r²SCAN predicts that MnBe8Sn3Si4P16 [No. 82] (remark: the magnetic order is undecided) has a net spin moment of 0.1 Bohr magnetons per atom. r²SCAN predicts that MgRuSn2 [No. 225] has a net spin moment of 0.0 Bohr magnetons per atom. r²SCAN predicts that Y3Pt2Ge3 [No. 63] has a net spin moment of 0.0 Bohr magnetons per atom. r²SCAN gives BeP2 (beryllium diphosphide) [No. 14] a net spin moment of 0.0 Bohr magnetons per atom. r2SCAN+U+rVV10 predicts that tetragonal sodium gadolinium double tungstate [No. 82] (remark: the magnetic order is undecided) has a net spin moment of 0.6 Bohr magnetons per atom. r²SCAN gives LiMgIrGa [No. 216] a net spin moment of 0.0 Bohr magnetons per atom. r2SCAN+U+rVV10 gives Sr2CuTeO6 [I4/m] a net spin moment of 0.0 Bohr magnetons per atom. LDA predicts that Sc2PtSi [No. 38] has a net spin moment of 0.0 Bohr magnetons per atom. PBE0 gives Ca7MgF16 [No. 225] a net spin moment of 0.0 Bohr magnetons per atom. HSE06+D3 predicts that TiSnSe3 [No. 62] has a net spin moment of 0.0 Bohr magnetons per atom. r²SCAN predicts that GdCu2 [No. 74] has a net spin moment of 0.0 Bohr magnetons per atom. r2SCAN+rVV10 gives HgBiAs [No. 156] a net spin moment of 0.0 Bohr magnetons per atom. r²SCAN predicts that Sc2Mo3Si4 [No. 62] has a net spin moment of 0.0 Bohr magnetons per atom. r²SCAN predicts that Ag8V7ReF48 [No. 148] (remark: the magnetic order is undecided) has a net spin moment of 0.0 Bohr magnetons per atom. r²SCAN predicts that Sc5SeS5 [No. 12] has a net spin moment of 0.0 Bohr magnetons per atom. r2SCAN+rVV10 predicts that MgCd2SeS2 [No. 9] has a net spin moment of 0.0 Bohr magnetons per atom.